Computed values

LAK ΔSCF on r2SCAN geometries run on amorphous InGaZnO4, In atom (with a share of the trapped electrons; neighbours O at 2.10, 2.10, 2.20, 2.29 and 2.42 Å; nearest metal Ga at 3.16 Å; 2.12 Å from the defect) at an O vacancy (charge 0; the missing O was bonded to 1 In, 1 Ga and 1 Zn; nearest metals Ga at 1.8 Å, In at 2.1 Å, Zn at 2.4 Å, Ga at 2.8 Å and Ga at 3.2 Å) (remark: not checked against measurements; a learned potential made the glass; it may ionize in a larger cell) finished: In 3d binding energy relative to the average for indium in the defect-free film = -0.58 eV